Relaxed structures from a DFT study of Al on Ge's site next to N on Ge's site in Ge (Fd-3m)

They can include metastable forms and reference structures, such as a clean host or a free molecule. Learned potentials proposed many of the starting structures, and made any amorphous part.

A periodic cell (AlGe214N, charge -2), relaxed in HSE06:
216
Lattice="-16.9712 0.0001 0 -0.0001 16.9732 0 0 0 -16.9735" pbc="T T T"
N -2.558 9.825 -16.703
Ge -16.267 0.712 -16.264
Ge -10.596 0.706 -16.27
Ge -4.949 0.721 -16.271
Ge -13.419 3.52 -16.257
Ge -7.726 3.593 -16.274
Ge -2.116 3.569 -16.261
Ge -10.605 6.374 -16.266
Ge -4.775 6.519 -16.265
Ge -13.467 9.185 -16.266
Ge -7.751 9.203 -16.275
Ge -10.614 12.015 -16.269
Ge -4.989 12.055 -16.32
Ge -13.474 14.817 -16.27
Ge -7.787 14.858 -16.279
Ge -2.134 14.853 -16.279
Ge -16.283 6.339 -16.162
Ge -16.367 11.944 -16.244
Ge -3.408 10.582 -15.185
Ge -0.923 7.838 -15.067
Ge -6.36 2.133 -14.851
Ge -0.709 2.134 -14.854
Ge -9.182 4.962 -14.853
Ge -12.033 7.778 -14.853
Ge -6.346 7.757 -14.866
Ge -9.186 10.599 -14.863
Ge -12.043 13.415 -14.855
Ge -6.374 13.446 -14.867
Ge -14.85 16.268 -14.853
Ge -9.195 16.259 -14.854
Ge -3.537 16.272 -14.858
Ge -12.003 2.112 -14.849
Ge -14.825 4.92 -14.837
Ge -3.527 4.974 -14.82
Ge -14.911 10.553 -14.831
Ge -0.704 13.459 -14.849
Ge -4.815 9.177 -13.59
Ge -2.017 6.339 -13.456
Ge -16.353 9.05 -13.526
Ge -2.1 11.944 -13.54
Ge -13.47 11.993 -13.453
Ge -7.763 12.01 -13.452
Ge -4.947 14.843 -13.451
Ge -13.422 0.697 -13.436
Ge -7.774 0.704 -13.446
Ge -2.12 0.712 -13.44
Ge -16.248 3.518 -13.421
Ge -10.591 3.536 -13.439
Ge -4.936 3.538 -13.439
Ge -13.428 6.35 -13.426
Ge -7.772 6.377 -13.436
Ge -10.609 9.191 -13.444
Ge -10.611 14.831 -13.447
Ge -16.26 14.862 -13.433
Ge -3.485 7.746 -12.083
Ge -6.27 10.584 -12.118
Ge -0.687 10.553 -12.084
Ge -3.524 13.376 -12.092
Ge -14.84 2.102 -12.013
Ge -9.182 2.119 -12.021
Ge -3.534 2.122 -12.018
Ge -12.004 4.949 -12.015
Ge -0.693 4.92 -11.997
Ge -6.357 4.952 -12.028
Ge -14.873 7.769 -12.046
Ge -9.189 7.782 -12.025
Ge -12.036 10.598 -12.032
Ge -14.856 13.426 -12.029
Ge -9.187 13.419 -12.032
Ge -12.014 16.25 -12.022
Ge -6.357 16.261 -12.029
Ge -0.709 16.267 -12.022
Ge -7.73 9.2 -10.66
Ge -16.263 0.697 -10.595
Ge -10.604 0.705 -10.611
Ge -4.946 0.705 -10.61
Ge -13.43 3.534 -10.603
Ge -7.768 3.54 -10.607
Ge -2.112 3.519 -10.591
Ge -16.253 6.35 -10.601
Ge -10.594 6.368 -10.598
Ge -4.93 6.38 -10.639
Ge -13.45 9.175 -10.622
Ge -2.122 9.184 -10.64
Ge -16.28 11.993 -10.643
Ge -10.613 12.011 -10.62
Ge -4.94 12.009 -10.634
Ge -13.438 14.838 -10.61
Ge -7.781 14.848 -10.62
Ge -2.126 14.817 -10.646
Ge -12.017 2.119 -9.19
Ge -6.354 2.126 -9.19
Ge -0.704 2.111 -9.175
Ge -14.842 4.949 -9.177
Ge -9.178 4.953 -9.184
Ge -3.529 4.961 -9.204
Ge -12.023 7.779 -9.195
Ge -6.349 7.78 -9.211
Ge -0.708 7.778 -9.206
Ge -14.859 10.598 -9.209
Ge -9.177 10.6 -9.223
Ge -3.529 10.597 -9.21
Ge -12.022 13.426 -9.194
Ge -6.36 13.43 -9.215
Ge -0.71 13.415 -9.215
Ge -14.85 16.25 -9.187
Ge -9.19 16.264 -9.196
Ge -3.53 16.253 -9.211
Ge -13.438 0.705 -7.776
Ge -7.777 0.713 -7.781
Ge -2.126 0.706 -7.769
Ge -16.266 3.536 -7.764
Ge -10.602 3.539 -7.774
Ge -4.943 3.554 -7.778
Ge -13.426 6.368 -7.766
Ge -7.763 6.376 -7.774
Ge -2.122 6.374 -7.777
Ge -16.271 9.192 -7.781
Ge -10.608 9.195 -7.78
Ge -4.946 9.194 -7.783
Ge -13.448 12.012 -7.786
Ge -7.784 12.022 -7.797
Ge -2.124 12.015 -7.787
Ge -16.274 14.831 -7.783
Ge -10.611 14.851 -7.784
Ge -4.953 14.854 -7.795
Ge -14.849 2.12 -6.354
Ge -9.187 2.128 -6.359
Ge -12.011 4.953 -6.351
Ge -0.708 4.962 -6.354
Ge -14.852 7.782 -6.361
Ge -9.187 7.787 -6.359
Ge -3.533 7.788 -6.353
Ge -6.373 10.612 -6.379
Ge -0.719 10.6 -6.358
Ge -14.859 13.419 -6.359
Ge -9.199 13.436 -6.371
Ge -3.542 13.442 -6.382
Ge -12.024 16.264 -6.362
Ge -6.361 16.275 -6.369
Ge -0.71 16.259 -6.368
Ge -3.525 2.158 -6.347
Ge -6.343 4.969 -6.346
Ge -12.051 10.6 -6.35
Ge -4.952 0.735 -4.955
Ge -10.625 12.022 -4.956
Ge -4.961 12.035 -4.975
Ge -13.447 14.848 -4.952
Ge -7.785 14.861 -4.957
Ge -2.135 14.858 -4.959
Ge -16.272 0.704 -4.946
Ge -10.609 0.713 -4.949
Ge -13.435 3.54 -4.94
Ge -7.774 3.554 -4.946
Ge -2.129 3.593 -4.898
Ge -16.263 6.377 -4.944
Ge -10.602 6.376 -4.935
Ge -4.936 6.383 -4.912
Ge -13.487 9.2 -4.902
Ge -7.771 9.198 -4.943
Ge -2.131 9.203 -4.923
Ge -16.279 12.01 -4.935
Ge -12.018 2.126 -3.526
Ge -0.706 2.134 -3.532
Ge -6.352 2.156 -3.524
Ge -14.856 4.952 -3.528
Ge -9.174 4.969 -3.515
Ge -12.038 7.78 -3.521
Ge -6.335 7.824 -3.507
Ge -0.722 7.757 -3.518
Ge -9.206 10.612 -3.545
Ge -3.594 10.616 -3.541
Ge -12.043 13.43 -3.532
Ge -6.376 13.444 -3.547
Ge -0.723 13.446 -3.546
Ge -14.856 16.261 -3.529
Ge -9.197 16.275 -3.533
Ge -3.541 16.289 -3.548
Ge -3.49 5.054 -3.43
Ge -14.945 10.584 -3.442
Ge -2.175 12.056 -2.161
Ge -13.437 0.705 -2.118
Ge -7.783 0.735 -2.124
Ge -2.126 0.721 -2.12
Ge -16.266 3.538 -2.108
Ge -10.606 3.554 -2.114
Ge -4.933 3.579 -2.105
Ge -13.466 6.38 -2.101
Ge -7.74 6.384 -2.107
Ge -10.611 9.194 -2.117
Ge -4.882 9.161 -2.054
Ge -13.462 12.009 -2.111
Ge -7.803 12.035 -2.133
Ge -16.278 14.843 -2.119
Ge -10.623 14.854 -2.124
Ge -4.974 14.889 -2.145
Ge -16.417 9.177 -1.986
Ge -2.121 6.519 -1.947
Ge -6.369 10.616 -0.766
Ge -14.845 2.122 -0.705
Ge -3.527 2.144 -0.698
Ge -9.174 2.158 -0.696
Ge -12.031 4.961 -0.701
Ge -0.676 4.974 -0.698
Ge -6.258 5.054 -0.661
Ge -14.91 7.746 -0.657
Ge -9.18 7.788 -0.704
Ge -12.038 10.597 -0.7
Ge -14.92 13.376 -0.696
Ge -9.21 13.442 -0.713
Ge -3.57 13.474 -0.742
Ge -12.039 16.253 -0.701
Ge -6.377 16.289 -0.712
Ge -0.713 16.272 -0.709
Ge -1.041 10.583 -0.58
Al -3.242 8.216 -0.413

A periodic cell (AlGe214N), relaxed in HSE06:
216
Lattice="-16.9712 0.0001 0 -0.0001 16.9732 0 0 0 -16.9735" pbc="T T T"
Al -16.553 11.734 -16.556
Ge -1.935 9.38 -16.471
Ge -16.266 0.697 -16.269
Ge -10.623 0.691 -16.273
Ge -4.951 0.71 -16.266
Ge -13.438 3.536 -16.268
Ge -2.118 3.536 -16.267
Ge -7.764 3.551 -16.27
Ge -16.258 6.362 -16.261
Ge -10.604 6.364 -16.266
Ge -4.9 6.415 -16.265
Ge -7.779 9.198 -16.267
Ge -10.618 12.021 -16.269
Ge -4.954 12.029 -16.26
Ge -13.502 14.785 -16.291
Ge -7.779 14.849 -16.268
Ge -13.431 9.202 -16.228
Ge -2.113 14.856 -16.228
Ge -14.957 10.616 -14.96
Ge -0.699 13.33 -14.96
Ge -12.024 2.116 -14.855
Ge -6.365 2.126 -14.855
Ge -0.705 2.118 -14.855
Ge -9.188 4.95 -14.855
Ge -3.525 4.961 -14.858
Ge -12.011 7.771 -14.851
Ge -6.354 7.79 -14.858
Ge -0.663 7.863 -14.916
Ge -9.197 10.611 -14.855
Ge -3.452 10.653 -14.916
Ge -12.047 13.428 -14.861
Ge -14.859 16.24 -14.861
Ge -9.198 16.263 -14.855
Ge -3.544 16.276 -14.851
Ge -14.844 4.948 -14.846
Ge -6.367 13.444 -14.846
Ge -2.116 6.425 -13.494
Ge -4.89 9.199 -13.494
Ge -13.502 11.999 -13.505
Ge -16.288 14.785 -13.505
Ge -13.445 0.694 -13.448
Ge -7.781 0.708 -13.44
Ge -2.119 0.705 -13.438
Ge -16.265 3.536 -13.441
Ge -10.607 3.534 -13.44
Ge -4.945 3.542 -13.441
Ge -13.431 6.366 -13.434
Ge -7.772 6.37 -13.441
Ge -16.225 9.202 -13.434
Ge -10.61 9.196 -13.438
Ge -7.779 12.022 -13.44
Ge -2.113 12.062 -13.433
Ge -10.62 14.842 -13.448
Ge -4.949 14.856 -13.434
Ge -0.704 4.984 -12.056
Ge -12.057 10.614 -12.059
Ge -6.331 10.611 -12.056
Ge -0.702 16.231 -12.059
Ge -14.853 2.116 -12.026
Ge -9.194 2.121 -12.024
Ge -3.531 2.124 -12.025
Ge -12.02 4.948 -12.022
Ge -6.362 4.953 -12.025
Ge -14.849 7.771 -12.013
Ge -9.191 7.785 -12.025
Ge -3.525 7.79 -12.033
Ge -0.706 10.61 -12.042
Ge -14.859 13.428 -12.049
Ge -9.198 13.434 -12.026
Ge -3.544 13.439 -12.013
Ge -12.025 16.263 -12.027
Ge -6.367 16.267 -12.022
Ge -16.271 0.691 -10.625
Ge -10.609 0.705 -10.611
Ge -4.947 0.708 -10.608
Ge -13.438 3.533 -10.609
Ge -7.778 3.537 -10.61
Ge -2.116 3.552 -10.625
Ge -16.264 6.364 -10.606
Ge -10.606 6.368 -10.608
Ge -4.944 6.371 -10.616
Ge -13.436 9.196 -10.612
Ge -7.763 9.199 -10.625
Ge -2.113 9.202 -10.615
Ge -16.266 12.021 -10.619
Ge -10.623 12.016 -10.625
Ge -4.951 12.023 -10.606
Ge -13.445 14.842 -10.622
Ge -7.781 14.849 -10.609
Ge -2.119 14.851 -10.612
Ge -12.022 2.121 -9.195
Ge -6.363 2.121 -9.195
Ge -0.706 2.122 -9.194
Ge -14.853 4.95 -9.19
Ge -9.193 4.952 -9.195
Ge -3.531 4.953 -9.197
Ge -12.023 7.785 -9.192
Ge -6.362 7.784 -9.197
Ge -0.707 7.783 -9.196
Ge -14.853 10.611 -9.199
Ge -9.193 10.61 -9.194
Ge -3.532 10.609 -9.196
Ge -12.024 13.434 -9.2
Ge -6.365 13.434 -9.19
Ge -0.705 13.434 -9.199
Ge -14.853 16.263 -9.2
Ge -9.194 16.266 -9.195
Ge -3.531 16.264 -9.192
Ge -13.438 0.708 -7.783
Ge -7.778 0.706 -7.779
Ge -2.116 0.692 -7.764
Ge -10.608 3.537 -7.78
Ge -4.947 3.535 -7.781
Ge -16.268 3.551 -7.765
Ge -13.439 6.37 -7.774
Ge -7.78 6.368 -7.781
Ge -2.118 6.368 -7.78
Ge -16.265 9.198 -7.78
Ge -10.623 9.199 -7.764
Ge -4.947 9.197 -7.78
Ge -13.438 12.022 -7.78
Ge -7.764 12.019 -7.765
Ge -2.118 12.022 -7.78
Ge -16.265 14.849 -7.78
Ge -10.607 14.849 -7.783
Ge -4.945 14.848 -7.774
Ge -14.853 2.126 -6.366
Ge -9.193 2.121 -6.365
Ge -3.531 2.119 -6.363
Ge -6.366 4.949 -6.367
Ge -12.023 4.953 -6.363
Ge -14.855 7.79 -6.355
Ge -9.196 7.784 -6.363
Ge -3.541 7.774 -6.371
Ge -0.705 10.611 -6.362
Ge -14.844 13.444 -6.369
Ge -9.188 13.434 -6.366
Ge -3.525 13.432 -6.355
Ge -12.02 16.267 -6.368
Ge -6.362 16.265 -6.363
Ge -0.708 4.981 -6.335
Ge -12.054 10.611 -6.332
Ge -6.334 10.608 -6.335
Ge -0.705 16.233 -6.332
Ge -16.263 0.71 -4.952
Ge -4.952 6.363 -4.953
Ge -2.126 9.189 -4.961
Ge -16.258 12.029 -4.955
Ge -10.604 12.023 -4.952
Ge -13.431 14.856 -4.951
Ge -10.606 0.708 -4.949
Ge -4.944 0.7 -4.945
Ge -13.439 3.542 -4.946
Ge -7.78 3.535 -4.948
Ge -2.118 3.536 -4.948
Ge -16.262 6.415 -4.902
Ge -10.614 6.371 -4.945
Ge -13.492 9.199 -4.892
Ge -7.779 9.197 -4.948
Ge -4.9 12.024 -4.902
Ge -7.772 14.848 -4.946
Ge -2.116 14.795 -4.892
Ge -12.023 2.124 -3.532
Ge -6.362 2.119 -3.532
Ge -0.707 2.12 -3.533
Ge -3.541 4.945 -3.542
Ge -14.855 4.961 -3.526
Ge -9.196 4.953 -3.532
Ge -12.031 7.79 -3.526
Ge -6.37 7.774 -3.542
Ge -0.737 7.843 -3.473
Ge -9.195 10.609 -3.533
Ge -3.472 10.579 -3.473
Ge -14.913 10.653 -3.453
Ge -12.011 13.439 -3.545
Ge -6.354 13.432 -3.526
Ge -0.663 13.374 -3.454
Ge -14.849 16.276 -3.545
Ge -9.191 16.264 -3.532
Ge -3.525 16.257 -3.526
Ge -13.436 0.705 -2.12
Ge -7.763 0.692 -2.117
Ge -2.113 0.701 -2.114
Ge -16.265 3.536 -2.118
Ge -4.947 3.536 -2.119
Ge -10.623 3.552 -2.117
Ge -13.492 6.425 -2.117
Ge -7.779 6.368 -2.119
Ge -2.126 6.355 -2.127
Ge -10.614 9.203 -2.114
Ge -4.96 9.189 -2.127
Ge -7.779 12.022 -2.118
Ge -13.431 12.062 -2.114
Ge -4.89 14.796 -2.117
Ge -16.225 14.856 -2.114
Ge -10.61 14.851 -2.12
Ge -16.468 9.38 -1.936
Ge -1.935 11.819 -1.936
Ge -14.853 2.118 -0.705
Ge -9.193 2.122 -0.706
Ge -3.532 2.12 -0.707
Ge -12.054 4.984 -0.705
Ge -6.334 4.981 -0.709
Ge -0.705 4.954 -0.705
Ge -9.195 7.783 -0.707
Ge -3.472 7.843 -0.737
Ge -14.913 7.863 -0.663
Ge -12.04 10.61 -0.706
Ge -6.361 10.611 -0.705
N -0.745 10.572 -0.745
Ge -14.957 13.33 -0.7
Ge -9.197 13.434 -0.705
Ge -3.452 13.374 -0.663
Ge -12.057 16.231 -0.702
Ge -6.331 16.233 -0.705
Ge -0.706 16.248 -0.706

A periodic cell (AlGe214N), relaxed in HSE06:
216
Lattice="-16.9712 0.0001 0 -0.0001 16.9732 0 0 0 -16.9735" pbc="T T T"
Ge -16.269 0.712 -16.269
Ge -10.609 0.711 -16.27
Ge -4.949 0.715 -16.271
Ge -13.47 3.572 -16.271
Ge -7.745 3.575 -16.274
Ge -2.125 3.558 -16.27
Ge -16.349 6.432 -16.313
Ge -10.604 6.371 -16.271
Ge -4.844 6.476 -16.276
Ge -13.441 9.195 -16.271
Ge -7.762 9.196 -16.27
Ge -4.888 11.943 -16.313
Ge -10.607 12.022 -16.269
Ge -13.468 14.825 -16.268
Ge -7.747 14.822 -16.271
Ge -2.125 14.851 -16.271
N -2.086 9.234 -16.231
Ge -16.33 11.962 -16.239
Ge -0.895 7.987 -15.04
Ge -3.333 10.426 -15.04
Ge -12.039 2.141 -14.859
Ge -6.365 2.128 -14.856
Ge -0.717 2.132 -14.863
Ge -3.576 4.95 -14.862
Ge -14.911 5.01 -14.859
Ge -9.192 4.954 -14.856
Ge -6.37 7.744 -14.862
Ge -12.023 7.784 -14.858
Ge -9.188 10.603 -14.863
Ge -12.023 13.438 -14.857
Ge -6.31 13.381 -14.859
Ge -14.854 16.27 -14.857
Ge -9.179 16.254 -14.859
Ge -3.537 16.27 -14.858
Ge -14.841 10.617 -14.849
Ge -0.704 13.451 -14.849
Ge -13.448 6.374 -13.45
Ge -2.167 6.432 -13.523
Ge -16.329 9.227 -13.503
Ge -4.888 9.153 -13.523
Ge -2.093 11.962 -13.503
Ge -4.946 14.844 -13.45
Ge -13.439 0.714 -13.444
Ge -7.778 0.709 -13.445
Ge -2.123 0.712 -13.443
Ge -16.276 3.549 -13.45
Ge -10.611 3.541 -13.445
Ge -4.953 3.529 -13.431
Ge -7.79 6.367 -13.431
Ge -10.607 9.197 -13.443
Ge -13.431 12.031 -13.434
Ge -7.771 12.016 -13.45
Ge -16.26 14.861 -13.434
Ge -10.606 14.853 -13.444
Ge -0.714 5.01 -12.085
Ge -14.901 7.781 -12.075
Ge -6.31 10.606 -12.085
Ge -3.539 13.391 -12.075
Ge -14.857 2.132 -12.031
Ge -9.195 2.124 -12.028
Ge -3.538 2.122 -12.024
Ge -6.37 4.95 -12.026
Ge -12.029 4.958 -12.03
Ge -9.197 7.782 -12.024
Ge -3.544 7.777 -12.022
Ge -12.023 10.609 -12.028
Ge -0.704 10.617 -12.015
Ge -14.849 13.443 -12.023
Ge -9.188 13.435 -12.031
Ge -12.021 16.271 -12.028
Ge -6.362 16.263 -12.03
Ge -0.712 16.27 -12.028
Ge -16.27 0.714 -10.613
Ge -10.608 0.711 -10.612
Ge -4.949 0.706 -10.61
Ge -13.439 3.541 -10.613
Ge -7.781 3.539 -10.609
Ge -2.126 3.572 -10.644
Ge -16.276 6.374 -10.621
Ge -10.613 6.371 -10.61
Ge -4.958 6.362 -10.608
Ge -13.467 9.198 -10.641
Ge -7.747 9.195 -10.644
Ge -2.125 9.195 -10.614
Ge -16.26 12.031 -10.605
Ge -10.606 12.022 -10.613
Ge -4.946 12.016 -10.621
Ge -2.122 14.825 -10.641
Ge -13.435 14.857 -10.609
Ge -7.779 14.853 -10.613
Ge -12.023 2.126 -9.197
Ge -6.363 2.125 -9.194
Ge -0.714 2.141 -9.212
Ge -14.857 4.958 -9.202
Ge -9.195 4.957 -9.194
Ge -3.536 4.957 -9.196
Ge -12.038 7.787 -9.211
Ge -6.363 7.784 -9.196
Ge -0.713 7.784 -9.196
Ge -14.854 10.609 -9.196
Ge -9.179 10.607 -9.212
Ge -3.537 10.608 -9.196
Ge -12.021 13.438 -9.195
Ge -6.362 13.435 -9.202
Ge -0.712 13.438 -9.196
Ge -14.854 16.271 -9.195
Ge -9.193 16.269 -9.197
Ge -3.534 16.255 -9.211
Ge -13.438 0.711 -7.781
Ge -7.779 0.712 -7.781
Ge -2.124 0.711 -7.782
Ge -16.271 3.542 -7.784
Ge -10.608 3.54 -7.781
Ge -4.949 3.543 -7.776
Ge -13.437 6.371 -7.786
Ge -7.777 6.371 -7.776
Ge -2.125 6.371 -7.778
Ge -16.27 9.197 -7.78
Ge -10.609 9.196 -7.782
Ge -4.949 9.195 -7.778
Ge -13.44 12.022 -7.779
Ge -7.778 12.021 -7.784
Ge -2.123 12.022 -7.78
Ge -16.27 14.853 -7.779
Ge -10.608 14.854 -7.781
Ge -4.949 14.855 -7.786
Ge -14.854 2.124 -6.368
Ge -9.192 2.128 -6.365
Ge -3.531 2.141 -6.351
Ge -12.02 4.957 -6.368
Ge -6.356 4.964 -6.354
Ge -0.711 4.954 -6.365
Ge -14.85 7.782 -6.37
Ge -9.178 7.79 -6.351
Ge -3.535 7.785 -6.357
Ge -12.039 10.607 -6.352
Ge -6.365 10.61 -6.365
Ge -0.717 10.603 -6.361
Ge -14.857 13.435 -6.361
Ge -9.195 13.438 -6.368
Ge -3.538 13.442 -6.37
Ge -12.023 16.269 -6.366
Ge -6.363 16.272 -6.368
Ge -0.714 16.254 -6.352
Ge -16.271 0.709 -4.951
Ge -10.608 0.712 -4.952
Ge -13.435 3.539 -4.954
Ge -16.257 6.367 -4.963
Ge -10.611 12.021 -4.951
Ge -4.953 12.035 -4.963
Ge -13.439 14.853 -4.951
Ge -7.781 14.857 -4.954
Ge -4.949 0.716 -4.95
Ge -7.776 3.543 -4.949
Ge -2.129 3.575 -4.918
Ge -10.603 6.371 -4.95
Ge -4.943 6.377 -4.927
Ge -13.47 9.195 -4.92
Ge -7.745 9.192 -4.918
Ge -2.125 9.196 -4.934
Ge -16.276 12.016 -4.944
Ge -2.126 14.822 -4.92
Ge -12.02 2.125 -3.536
Ge -6.356 2.138 -3.529
Ge -0.711 2.128 -3.538
Ge -14.852 4.95 -3.543
Ge -9.181 4.964 -3.529
Ge -3.513 5.021 -3.472
Ge -0.717 7.744 -3.543
Ge -12.023 7.784 -3.536
Ge -6.299 7.807 -3.472
Ge -14.911 10.606 -3.482
Ge -9.192 10.61 -3.538
Ge -3.577 10.603 -3.543
Ge -12.029 13.436 -3.535
Ge -6.37 13.44 -3.543
Ge -0.714 13.381 -3.482
Ge -14.857 16.263 -3.535
Ge -9.195 16.272 -3.536
Ge -3.536 16.27 -3.536
Ge -13.437 0.706 -2.121
Ge -7.777 0.716 -2.121
Ge -2.125 0.715 -2.121
Ge -16.257 3.529 -2.125
Ge -10.603 3.543 -2.121
Ge -4.943 3.565 -2.115
Ge -13.434 6.362 -2.13
Ge -7.754 6.377 -2.115
Ge -16.349 9.153 -2.061
Ge -10.604 9.195 -2.121
Ge -2.167 11.943 -2.061
Ge -13.448 12.016 -2.118
Ge -7.79 12.035 -2.125
Ge -16.276 14.845 -2.118
Ge -10.613 14.856 -2.121
Ge -4.958 14.858 -2.13
Ge -2.131 6.476 -2.016
Ge -4.844 9.189 -2.016
Ge -14.85 2.122 -0.71
Ge -9.178 2.141 -0.703
Ge -3.535 2.135 -0.708
Ge -0.717 4.95 -0.749
Ge -12.023 4.957 -0.708
Ge -6.299 5.021 -0.685
Ge -14.848 7.777 -0.716
Ge -9.184 7.785 -0.708
Ge -12.023 10.608 -0.709
Ge -6.37 10.603 -0.749
Ge -14.901 13.391 -0.711
Ge -9.197 13.442 -0.71
Ge -3.544 13.444 -0.716
Ge -12.038 16.255 -0.706
Ge -6.363 16.27 -0.708
Ge -0.713 16.269 -0.709
Ge -0.895 10.426 -0.505
Al -3.249 8.071 -0.421
